First-principles data

compound & symmetry & system & method & result \\
\hline
ScCu$_{5}$ & #191 & - & PBEsol & in-plane ρ$_{0}$ × λ (⊥ c) 13.68 10⁻¹⁶ Ω m²; ρλ along the c-axis 6.104 10⁻¹⁶ Ω m²; ν$_{H}$ 0.321; aggregate compressional wave velocity V$_{P}$ 5.314 km s⁻¹; aggregate shear-wave velocity V$_{S}$ 2.727 km s⁻¹; θ$_{D}$ from elastic constants 382.1 K \\
α-Mg & - & - & WC & in-plane ρ$_{0}$ × λ (⊥ c) 9.756 10⁻¹⁶ Ω m²; ρλ along the c-axis 8.978 10⁻¹⁶ Ω m² \\
TiPd$_{2}$Cd & #123 & constrained to the TiPd$_{2}$In lattice & r2SCAN & in-plane ρ$_{0}$ × λ (⊥ c) 10.72 10⁻¹⁶ Ω m²; ρλ along the c-axis 9.603 10⁻¹⁶ Ω m² \\
TiN & #194 & initially wurtzite & r2SCAN & in-plane ρ$_{0}$ × λ (⊥ c) 9.559 10⁻¹⁶ Ω m²; ρλ along the c-axis 7.205 10⁻¹⁶ Ω m²; energy difference ΔE vs. the rock salt (B1) structure 110.0 meV atom⁻¹ \\